Computed values

| formula | space group | case | theory | result |
|---|---|---|---|---|
| monoclinic Ga3Al4PAs6 | Cm, #8 | - | PBE | cell volume per atom 23.2 Å^3/atom |
| orthorhombic Ga4As3Bi | Pmm2, #25 | +0.75% biaxial strain in the (001) plane | r²SCAN | maximum first-shell bond length around arsenic 2.500 Å; relative change in the (001) interplanar spacing -0.655 % |